* low-density amorphous InGaZnO₄ (5.24 g/cm³), O atom (bonded to 1 In and 2 Ga; 2.98 Å from the defect) at an O vacancy (charge 0; the missing O was bonded to 2 Ga and 1 Zn; nearest metals Ga at 1.4 Å, Ga at 1.6 Å, Zn at 2.2 Å, Ga at 3.3 Å and In at 3.3 Å): LAK on r²SCAN geometries (remark: such values missed their lab check; a learned potential made the glass) quadrupole coupling C_Q of ¹⁷O 3.50 MHz
* amorphous In-Ga-Zn-O (In:Ga:Zn = 2:1:1), O atom (bonded to 3 In; 3.65 Å from the defect) at interstitial H (charge -1; as a hydroxyl; nearest metals Ga at 2.4 Å, Zn at 2.6 Å, Ga at 2.6 Å, Ga at 2.6 Å and In at 2.9 Å): r2SCAN (remark: such values missed their lab check; a learned potential made the glass; the structure isn't a minimum in HSE06; metals trap two of the electrons, and in HSE06 such forms are almost never as stable as charge +1; includes a lasting rearrangement of the glass) quadrupole coupling C_Q of ¹⁷O 4.84 MHz, field-gradient asymmetry η 0.32
* amorphous In-Ga-Zn-O (In:Ga:Zn = 3:2:1), O atom (bonded to 3 In and 1 Ga at 2.00 to 2.26 Å), defect-free, quenched sample 1: HSE06 on r²SCAN geometries (remark: such values missed their lab check; a learned potential made the glass) quadrupole coupling C_Q of ¹⁷O -3.16 MHz
* amorphous In-Ga-Zn oxide (In:Ga:Zn = 5:1:3), O atom (bonded to 1 In, 1 Ga and 1 Zn at 1.81 to 2.17 Å), defect-free, quenched sample 1: LAK on r²SCAN geometries (remark: such values missed their lab check; a learned potential made the glass) quadrupole coupling C_Q of ¹⁷O 3.77 MHz
* amorphous Ga-Zn mixed oxide with a molar Ga-to-Zn ratio of 5:1, O atom (bonded to 4 Ga; 3.92 Å from the defect) at interstitial H (charge -1; as H on metal; nearest metals Ga at 1.7 Å, Ga at 2.0 Å, Ga at 2.5 Å, Zn at 2.9 Å and Ga at 3.1 Å): LAK on r²SCAN geometries (remark: such values missed their lab check; a learned potential made the glass; usually not the lowest form at this charge) quadrupole coupling C_Q of ¹⁷O 3.22 MHz
* amorphous In-Zn mixed oxide with a molar In-to-Zn ratio of 1:2, O atom (bonded to 4 Zn; 3.54 Å from the defect) at an O vacancy holding one H (charge -1; as H on metal; the missing O was bonded to 2 In and 2 Zn; nearest metals Zn at 1.9 Å, Zn at 2.0 Å, In at 2.2 Å, In at 2.4 Å and Zn at 3.3 Å): r2SCAN (remark: such values missed their lab check; a learned potential made the glass; it may ionize in a larger cell; metals trap two of the electrons, and in HSE06 such forms are almost never as stable as charge +1) quadrupole coupling C_Q of ¹⁷O 1.60 MHz, field-gradient asymmetry η 0.71
* amorphous In-Ga-Zn oxide (In:Ga:Zn = 1:1:2), O atom (bonded to 1 Ga and 2 Zn; 2.82 Å from the defect) at an O vacancy holding two H (charge 0; as two H on metals; the missing O was bonded to 2 In and 2 Zn; nearest metals Zn at 2.1 Å, Zn at 2.2 Å, In at 2.2 Å, In at 2.5 Å and Zn at 3.5 Å): r2SCAN (remark: such values missed their lab check; a learned potential made the glass) quadrupole coupling C_Q of ¹⁷O 4.44 MHz, field-gradient asymmetry η 0.58
* amorphous In-Ga-Zn-O (In:Ga:Zn = 1:1:4), O atom (bonded to 4 Zn; 3.61 Å from the defect) (the lower in coupling of 2 such) at interstitial H (charge +1; as a hydroxyl; nearest metals Zn at 2.3 Å, Zn at 2.4 Å, Zn at 2.4 Å, Zn at 2.6 Å and Zn at 2.7 Å): HSE06 on r²SCAN geometries (remark: such values missed their lab check; a learned potential made the glass; includes a lasting rearrangement of the glass) quadrupole coupling C_Q of ¹⁷O -1.22 MHz
* amorphous In-Ga-Zn-O (In:Ga:Zn = 2:1:2), O atom (bonded to 1 In, 1 Ga and 1 Zn; 2.77 Å from the defect) at an O vacancy holding one H (charge +1; as H on metal; the missing O was bonded to 2 In, 1 Ga and 1 Zn; nearest metals Zn at 1.9 Å, In at 2.2 Å, Ga at 2.4 Å, In at 2.6 Å and Zn at 3.1 Å): HSE06 on r²SCAN geometries (remark: such values missed their lab check; a learned potential made the glass) quadrupole coupling C_Q of ¹⁷O 5.27 MHz
* amorphous In-Ga oxide (In:Ga = 1:2), O atom (bonded to 1 In and 2 Ga at 1.81 to 2.21 Å), defect-free, quenched sample 2: HSE06 on r²SCAN geometries (remark: such values missed their lab check; a learned potential made the glass; the sign means little, as η is near 1) quadrupole coupling C_Q of ¹⁷O -4.78 MHz
* amorphous In-Ga-Zn-O (In:Ga:Zn = 2:2:1), O atom (bonded to 5 In at 2.18 to 2.44 Å), defect-free, quenched sample 2: r²SCAN with semicore states (remark: such values missed their lab check; a learned potential made the glass) quadrupole coupling C_Q of ¹⁷O 2.25 MHz
* amorphous Ga-Zn mixed oxide with a molar Ga-to-Zn ratio of 1:2, O atom (bonded to 3 Ga at 1.87 to 1.96 Å), defect-free, quenched sample 1: LAK on r²SCAN geometries (remark: such values missed their lab check; a learned potential made the glass) quadrupole coupling C_Q of ¹⁷O 5.67 MHz
* amorphous In-Ga-Zn-O (In:Ga:Zn = 5:1:6), O atom (bonded to 2 In and 1 Zn; to 2 In and 2 Zn without the defect; 2.16 Å from the defect) at an O vacancy (charge +2; the missing O was bonded to 1 In, 1 Ga and 1 Zn; nearest metals Zn at 2.4 Å, Ga at 2.7 Å, In at 2.8 Å, Zn at 3.2 Å and Zn at 3.3 Å): HSE06 on r²SCAN geometries (remark: such values missed their lab check; a learned potential made the glass) quadrupole coupling C_Q of ¹⁷O 4.71 MHz
* amorphous In-Ga-Zn-O (In:Ga:Zn = 4:2:3), O atom (bonded to 2 In and 1 Ga at 1.84 to 2.20 Å), defect-free, quenched sample 1: r²SCAN with semicore states (remark: such values missed their lab check; a learned potential made the glass) quadrupole coupling C_Q of ¹⁷O 5.43 MHz
* amorphous In-Ga-Zn-O (In:Ga:Zn = 1:2:1), O atom (bonded to 3 In and 1 Ga; 3.89 Å from the defect) at an O vacancy holding one H (charge -1; as H on metal; the missing O was bonded to 3 In and 1 Ga; nearest metals Ga at 2.3 Å, In at 2.3 Å, In at 2.4 Å, In at 2.5 Å and Zn at 3.1 Å): LAK on r²SCAN geometries (remark: such values missed their lab check; a learned potential made the glass; it may ionize in a larger cell; metals trap two of the electrons, and in HSE06 such forms are almost never as stable as charge +1; includes a lasting rearrangement of the glass) quadrupole coupling C_Q of ¹⁷O 2.66 MHz
* amorphous In-Ga-Zn-O (In:Ga:Zn = 1:3:2), O atom (bonded to 2 Ga and 2 Zn; 2.77 Å from the defect) at an O vacancy holding one H (charge -1; as H on metal; the missing O was bonded to 1 In and 2 Ga; nearest metals Ga at 1.8 Å, Ga at 2.0 Å, Ga at 2.8 Å, In at 3.0 Å and Zn at 3.3 Å): HSE06 on r²SCAN geometries (remark: such values missed their lab check; a learned potential made the glass; metals trap two of the electrons, and in HSE06 such forms are almost never as stable as charge +1; includes a lasting rearrangement of the glass) quadrupole coupling C_Q of ¹⁷O 3.52 MHz
* amorphous In-Ga-Zn-O (In:Ga:Zn = 3:1:2), O atom (neighbours Ga at 1.83 Å (which has 4 O), Zn at 1.86 Å (4 O), In at 2.08 Å (5 O); 3.05 Å from the defect) at an O vacancy holding one H (charge +1; as H on metal; the missing O was bonded to 2 In, 1 Ga and 1 Zn; nearest metals In at 2.0 Å, In at 2.2 Å, Ga at 2.3 Å, Zn at 2.9 Å and Ga at 3.3 Å): HSE06 on r²SCAN geometries (remark: such values missed their lab check; a learned potential made the glass) quadrupole coupling C_Q of ¹⁷O 5.41 MHz, field-gradient asymmetry η 0.25
* amorphous In-Ga-Zn-O (In:Ga:Zn = 10:1:1), O atom (bonded to 4 In at 2.13 to 2.38 Å), defect-free, quenched sample 4: r2SCAN (remark: such values missed their lab check; a learned potential made the glass; the sign means little, as η is near 1) quadrupole coupling C_Q of ¹⁷O -2.92 MHz, field-gradient asymmetry η 0.97
* a-In₂O₃, O atom (bonded to 4 In at 2.18 to 2.22 Å), defect-free, quenched sample 1: HSE06 on r²SCAN geometries (remark: such values missed their lab check; a learned potential made the glass; the sign means little, as η is near 1) quadrupole coupling C_Q of ¹⁷O -1.77 MHz
* amorphous Ga-Zn mixed oxide with a molar Ga-to-Zn ratio of 1:5, O atom (bonded to 1 Ga and 2 Zn; 2.88 Å from the defect) at an O vacancy holding one H (charge -1; as H on metal; the missing O was bonded to 1 Ga and 3 Zn; nearest metals Zn at 1.4 Å, Zn at 1.9 Å, Zn at 2.0 Å, Ga at 2.3 Å and Zn at 3.3 Å): LAK on r²SCAN geometries (remark: such values missed their lab check; a learned potential made the glass; it may ionize in a larger cell; metals trap two of the electrons, and in HSE06 such forms are almost never as stable as charge +1) quadrupole coupling C_Q of ¹⁷O 2.98 MHz
* amorphous In-Zn mixed oxide with a molar In-to-Zn ratio of 1:1, O atom (bonded to 1 In and 3 Zn; 3.68 Å from the defect) at interstitial H (charge -1; as a hydroxyl; nearest metals Zn at 2.0 Å, In at 2.4 Å, In at 2.7 Å, In at 2.7 Å and In at 3.0 Å): HSE06 on r²SCAN geometries (remark: such values missed their lab check; a learned potential made the glass; metals trap two of the electrons, and in HSE06 such forms are almost never as stable as charge +1) quadrupole coupling C_Q of ¹⁷O 2.40 MHz
* amorphous In-Ga-Zn-O (In:Ga:Zn = 1:4:1), O atom (bonded to 2 In and 1 Ga at 1.87 to 2.15 Å), defect-free, quenched sample 1: r2SCAN (remark: such values missed their lab check; a learned potential made the glass) quadrupole coupling C_Q of ¹⁷O 4.26 MHz, field-gradient asymmetry η 0.32
* amorphous In-Ga mixed oxide with a molar In-to-Ga ratio of 3:1, O atom (bonded to 2 In and 2 Ga; to 2 In and 1 Ga without the defect; 2.37 Å from the defect) at interstitial H (charge -1; as H on metal; nearest metals In at 1.8 Å, In at 1.9 Å, Ga at 2.8 Å, Ga at 3.0 Å and Ga at 3.7 Å): LAK on r²SCAN geometries (remark: such values missed their lab check; a learned potential made the glass; usually not the lowest form at this charge) quadrupole coupling C_Q of ¹⁷O -1.40 MHz
* amorphous In-Ga-Zn-O (In:Ga:Zn = 2:3:1), O atom (bonded to 2 In and 2 Ga; 4.00 Å from the defect) at interstitial H (charge -1; as a hydroxyl; nearest metals Ga at 2.3 Å, Ga at 2.4 Å, Ga at 2.5 Å, In at 2.5 Å and In at 2.8 Å): r2SCAN (remark: such values missed their lab check; a learned potential made the glass; it may ionize in a larger cell; metals trap two of the electrons, and in HSE06 such forms are almost never as stable as charge +1) quadrupole coupling C_Q of ¹⁷O -2.26 MHz, field-gradient asymmetry η 0.67